Computed values

When a nitrogen interstitial defect in cubic AuAl2 (space group Fm-3m, no. 225) (preferred site, N from NH3 with H2 evolution) is calculated with PBEsol on rescaled r2SCAN geometries (remark: not checked against measurements), the E_sol (no ZPE) is 2.51 eV and the ZPE-corrected solution energy (ZPE from r2SCAN) is 2.09 eV.
When the gas-phase ion-pair formation e⁻ + SiH3Br → SiH2Br⁺ + H⁻ + e⁻ is calculated with CCSD(T)//ωB97X-D3(BJ) (remark: not checked against measurements), the 0 K thermochemical threshold energy is 10.91 eV.
We ran r2SCAN+rVV10 on one Ga atom on free-standing graphene with a divacancy (where it lands) and found that its atoms-in-molecules (AIM) charge on Ga is 0.59 e and its shortest Ga–C distance d_min is 2.41 angstrom.
When the reaction H2* + O* → OH* + H* on Al-terminated RuAl(100) is calculated with RPBE//rev-vdW-DF2 (remark: not checked against measurements), the ΔEr (each adsorbed species calculated separately) is -0.41 eV.
When an inhibitor layer of 1,3-dimethylimidazol-2-ylidene (bound by IMe + H* → C5H9N2*) on methylated amorphous SiO2 with 2.8 Si-CH3/nm² and 1.4 OH/nm² (model of SiOCH) (in-plane cell area 1.45 nm²) is calculated with rev-vdW-DF2//r2SCAN+rVV10 (remark: r2SCAN+rVV10 missed its lab check on layers' densities and losses; one more molecule would fit; one patch of a glass that a learned potential made; the slab may have a lower form; this layer may not form), the coverage at saturation, defined by site exhaustion or by further molecules gaining over 0.7 eV less than the first is 0.7 molecules per nm².
When the gas-phase protolysis Ru(C2H5)Cp(CO)2 + HI → Ru(C2H5)I(CO)2 + CpH is calculated with ωB97X-D3(BJ), the molar activation entropy from infinitely separated reactants along the singlet reaction path at 1 bar and 298 K is -147.9 J/(mol K) and the ZPE contribution to ΔH‡ relative to the separated reactants on the singlet surface is 1.2 kJ mol⁻¹.
We ran optB88-vdW//PBE0-D3(BJ) on the gas-phase reaction Ir(EtCp)(chd) → Ir(CH3)(chd) + cyclo[C(CH2)CHCHCHCH] (chd: 1,3-cyclohexadiene) (remark: not checked against measurements) and found that its molar reaction enthalpy at 298 K is 286.7 kJ mol⁻¹.
We ran scalar-relativistic PBE0 on an isolated neutral N–Pt atom pair (zero of energy at infinitely separated atoms, lowest electronic state obtained) (remark: not checked against measurements; lacks spin-orbit coupling, which matters here) and found that its pair potential V(r) at r = 1.4 Å is -0.560 eV and its pair potential V(r) at r = 1.5 Å is -2.630 eV.
When an O atom (bonded to 1 In, 1 Ga and 2 Zn; 2.88 Å from the defect) at interstitial H (charge -1; as H on metal; nearest metals Zn at 1.7 Å, Ga at 1.7 Å, Zn at 2.3 Å, Zn at 2.7 Å and Ga at 3.1 Å) in amorphous In-Ga-Zn oxide (In:Ga:Zn = 4:1:1) is calculated with LAK on r2SCAN geometries (remark: such values missed their lab check; a learned potential made the glass; usually not the lowest form at this charge), the NQCC C_Q for ¹⁷O is 3.10 MHz.
When a pair made of a chlorine atom occupying an oxygen lattice site and a hydrogen interstitial defect in corundum (Al2O3) (charge +2, atom: O with 1 H at 0.99 Å and 3 Al at 1.86 to 2.10 Å, 1.0 Å from the defect) is calculated with r2SCAN ΔSCF (remark: such values missed their lab check), the O 1s binding energy shift with respect to the pristine bulk is 2.27 eV, the initial-state contribution to the O 1s core-level shift relative to the perfect crystal is 2.01 eV and the final-state term of the O 1s CLS (referenced to the defect-free bulk) is 0.26 eV.
When the dissociation of adsorbed RuO4 into adsorbed RuO3 and O on O-precovered Ru(0001) (5.9 O atoms per nm²) (slab cell with a surface area of 1.02 nm²) is calculated with harmonic transition-state theory on RPBE//rev-vdW-DF2 (remark: a bond is so stretched that an adsorbate may be little more than its pieces; an adsorbed state may be short-lived; a ligand has nearly left the adsorbed molecule; no saddle was found on the path; may be too fast, as any rise to the separated fragments isn't counted), the decadic logarithm of the forward rate coefficient in s⁻¹ at 200 °C is 13.0, the decadic logarithm of the forward rate coefficient in s⁻¹ at 300 °C is 13.1 and the decadic logarithm of the forward rate coefficient in s⁻¹ at 400 °C is 13.1.
When the gas-phase dissociative electron attachment e⁻ + HfCl2(OMe) → HfCl2 + OCH3⁻ is calculated with PBE0-D3(BJ)//ωB97X-D3(BJ) (remark: not checked against measurements), the 0 K thermochemical threshold energy is 3.81 eV.
When Mo((CH3)3CN)2(N(CH3)2)2 adsorbed on Mo(110) precovered with 1.7 N(CH3)2 per nm² (slab cell with a surface area of 1.75 nm²) is calculated with rev-vdW-DF2, the net QTAIM charge on the adsorbate is -1.43 e, the work function shift upon adsorption is -0.62 eV and the wavenumber of the stiffest harmonic adsorbate mode is 3066 cm^-1.
We ran HSE06 on r2SCAN geometries on an O atom (neighbours In at 2.03 Å (which has 5 O), In at 2.07 Å (6 O), In at 2.14 Å (6 O); 3.11 Å from the defect) at an O vacancy holding one H (charge +1; as H on metal; the missing O was bonded to 3 In and 1 Zn; nearest metals In at 2.0 Å, In at 2.3 Å, In at 2.5 Å, Zn at 2.6 Å and Zn at 2.6 Å) in a-In-Zn-O (cation ratio In:Zn = 1:1) (remark: such values missed their lab check; a learned potential made the glass) and found that its NQCC C_Q for ¹⁷O is 5.63 MHz and its electric field gradient asymmetry parameter is 0.53.
We ran r2SCAN+rVV10 on an isolated Sn adatom on Ta(110) (unreacted adsorbed state) (remark: this method missed its lab check) and found that its binding energy relative to the free atom (positive = bound) is 4.33 eV.
We ran r2SCAN-D4//ωB97X-D3(BJ) on gaseous C2F2 (name: difluoroacetylene) and found that its adiabatic ionization energy is 10.65 eV.
We ran ωB97M-V//ωB97X-D3(BJ) on the exchange reaction WF6(g) + BCl3(g) → WClF5(g) + BCl2F(g) (remark: not checked against measurements) and found that its ΔH of reaction at 298 K is -18.9 kJ mol⁻¹, its ΔG of reaction at 100 °C and 1 bar is -27.5 kJ mol⁻¹, its ΔG of reaction at 200 °C and 1 bar is -29.7 kJ mol⁻¹, its ΔG of reaction at 300 °C and 1 bar is -31.9 kJ mol⁻¹ and its ΔG of reaction at 400 °C and 1 bar is -34.0 kJ mol⁻¹.
We ran one-shot HSE06 on r2SCAN+rVV10 orbitals and geometries on a substrate-free ZrO2 film with a thickness of 5 cation layers, cut parallel to the (111) plane of the polar Pca21 crystal (polar c axis, +3% in-plane biaxial strain, unpassivated) (remark: not checked against measurements; the k-mesh can miss a band edge) and found that its ionization energy I at the face with positive polarization charge is 7.26 eV, its ionisation energy I of the surface with negative bound charge is 7.64 eV, its electron affinity (positive polarization face) is 2.34 eV, its electron affinity (negative polarization face) is 2.72 eV and its calculated band gap (counting any surface states) is 4.92 eV.
We ran PBEsol on r2SCAN geometries on P substituting for Si at an extrinsic stacking fault (ESF) on (111) in cubic SiC (space group F-43m, no. 216) (q = +1) (remark: not checked against measurements) and found that its dopant segregation energy at the site closest to the fault plane, taken from the side of the polar fault with the lower dopant energy, negative values meaning segregation is favored is 0.156 eV and its minimum segregation energy over sites near the planar fault, for the side of the polar fault on which the defect has the lower energy, negative if bound to the fault is 0.027 eV.
When the reaction Si-H* + B2H6 → Si-B2H5* + H2 on Si(110):H with one Si–H bond per top-layer atom (1.25 nm² supercell, gas pressure 10 Pa) is calculated with transition-state theory on HSE06-D3(BJ)//r2SCAN+rVV10 (remark: r2SCAN+rVV10 missed its lab check on sticking probabilities; a lower path may exist), the Arrhenius activation energy Ea with the adsorbed state as initial state, T = 250 °C is 1.60 eV, the base-10 logarithm of the unimolecular rate constant from the adsorbed state in s⁻¹ at 250 °C is -3.8, the base-10 logarithm of the reverse rate coefficient in s⁻¹ at 250 °C is 8.3 and the log10 of the fraction of impinging molecules that react at 250 °C is -16.9.
When the reaction O-H* + Hf(MeCp)2Me2 → O-Hf(MeCp)Me2* + MeCpH (Hf(MeCp)2Me2 = dimethylbis(methylcyclopentadienyl)hafnium) at a full inhibitor layer of bis(dimethylamino)dimethylsilane (bound by SiMe2(NMe2)2 + H* → SiC4H12N* + C2H7N; 1.7 per nm²) on amorphous HfO2 surface with an OH density of 6.7 nm⁻² (1.19 nm² supercell, gas pressure 10 Pa) is calculated with transition-state theory on rev-vdW-DF2//r2SCAN+rVV10 (remark: not checked against measurements; a higher saddle may lie on the way; a surface atom is drawn up, over an unknown barrier; an unconfirmed saddle; crowded by its periodic images; one patch of a glass that a learned potential made; with estimated vibrations), the log10 of net reaction events per site per second at 150 °C, disregarding competing reactions is -34.3, the log10 of net reaction events per site per second at 250 °C, disregarding competing reactions is -28.2 and the log10 of net reaction events per site per second at 350 °C, disregarding competing reactions is -24.1.
We ran r2SCAN on r2SCAN+rVV10 geometries on a C atom (in C5H9N2, which has no bond to the surface; bonded to H, C and N; one of 2 alike) of reacted 1,3-dimethylimidazol-2-ylidene (turned into C5H9N2 (with H from the slab, with no bond to the surface)) on Si0.5Ge0.5(100)-2×1 with 1 ML of H (one on every dimer atom) (surface coverage 0.82 nm⁻²) (remark: one random arrangement of the alloy; other products may be lower) and found that its C Bader charge (ground state) is 0.46 e, its atoms-in-molecules (AIM) charge on C with the core vacancy present and its charge counted is -0.81 e and its change in adsorbate Bader electron population from the ground state to the core-hole state (overestimates electron transfer) is 0.37.
We ran r2SCAN + spin-orbit coupling on hexagonal LuNiPb (space group P-62m, no. 189) (r2SCAN-relaxed structure) and found that its ρ₀λ product along a (constant mean free path approximation) is 63.7 ×10⁻¹⁶ Ω m², its c-axis ρ₀λ figure of merit in the constant-mean-free-path approximation is 11.1 ×10⁻¹⁶ Ω m² and its resistivity-mean free path product ρλ in the constant-λ approximation (from the orientationally averaged conductivity) is 24.7 ×10⁻¹⁶ Ω m².
When Al migration by the vacancy mechanism in TiN (space group Fm-3m) (on N's site, paired with a vacancy of N) is calculated with r²SCAN, the Bader charge of Al in the lowest-energy configuration is -0.33 e, the local magnetic moment on Al in the most stable configuration is 0.0 Bohr magnetons, the defect relaxation volume in the ground state is 13.1 Å^3, the shortest Al-Ti distance in the lowest-energy state is 2.27 angstrom and the shortest Al-N distance in the lowest-energy state is 2.95 angstrom.
When the reaction Al(N(CH3)2)2F* → Al(N(CH3)2)2* + F* on Al/Rh-terminated RhAl(110) is calculated with optB88-vdW//rev-vdW-DF2 (remark: the same calculation in rev-vdW-DF2 missed its lab check), the intrinsic activation energy of the surface step, from the adsorbed reactant is 1.00 eV and the Ea,app (from the gas-phase reactant) is -1.89 eV.
We ran ωB97M-V/C-PCM//B3LYP-D4 on the breaking of the Si-Ge bond in a cluster model of SiGe, SiHF2-GeH3, on reaction with HF2⁻ in the aqueous phase (3 extra explicit H2O, [etchant] = 1 M, associative pathway) (remark: this method missed its lab check; ωB97M-V's barriers for Ge and SiGe are far above those from measured etch rates) and found that its effective activation Gibbs energy at 25 °C (maximum rise above the lowest preceding minimum, reactants included) is 42.5 kJ mol⁻¹ and its log10 k (Eyring, per bond, k in s⁻¹, 25 °C, 1 M etchant) is 5.3.
We ran HSE on a pair made of a silicon atom occupying a germanium lattice site and a germanium vacancy defect in rutile GeO2 (lowest-energy configuration for each charge state) (remark: not checked against measurements) and found that its trace of the relaxation volume tensor for q = -3, EF at the VBM is 4.3 Å^3 and its defect relaxation volume in charge state -3 at EF = E_CBM is -21.1 Å^3.
We ran CCSD(T)//ωB97X-D3(BJ) on the exchange reaction SiH(CH3)3(g) + Si2H6(g) → SiH2(CH3)2(g) + CH3SiH2SiH3(g) (remark: not checked against measurements) and found that its singlet TS enthalpy relative to isolated reactants (T = 298 K) is 299.5 kJ mol⁻¹.
We ran transition-state theory on rev-vdW-DF2//r2SCAN+rVV10 on the reaction MoCl5 → MoCl4* + Cl* on bare W(110) slab (1.13 nm² supercell, gas pressure 10 Pa) (remark: this method missed its lab check on sticking probabilities; a lower, reacted state exists; its electronic state is in doubt; the product can fall back, so it assumes a further step that takes 1 s) and found that its log10 of net reaction events per site per second at 150 °C, disregarding competing reactions is 1.5, its log10 of net reaction events per site per second at 250 °C, disregarding competing reactions is 1.2, its log10 of net reaction events per site per second at 350 °C, disregarding competing reactions is 1.1 and its log10 of net reaction events per site per second at 450 °C, disregarding competing reactions is 1.0.
We ran rev-vdW-DF2 on Re2(CO)10 (solid) (crystalline molecular solid, C2/c symmetry, primitive-cell Z = 2) and found that its density ρ is 3.035 g/cm3, its unit-cell length along the unique axis is 6.929 angstrom and its wavenumber of the lowest-lying optical phonon at the Brillouin zone center is 19 cm^-1.
We ran r2SCAN-D4//ωB97X-D3(BJ) on the RuBr2 + O⁻ channel of DEA to gaseous RuOBr2 (remark: not checked against measurements; a ground state's spin is unsure) and found that its 0 K thermochemical threshold energy is 3.17 eV.
We ran GGA-PBEsol on interstitial N at the coincidence interface of B20 CoSi(001) with TiN(001) (one solute atom per 0.77 nm², matched at 4:9 surface cells, rotated by 0°, TiN strained by -2.4% and -2.4%) (remark: the same calculation in r2SCAN missed its lab check; an idealized interface, with no sites tried inside the TiN; the interface was relaxed in a higher electronic state) and found that its solute-induced change in the work of separation per solute atom in the Rice-Wang model, solute on the TiN side after fracture (negative = embrittling) is 1.51 eV.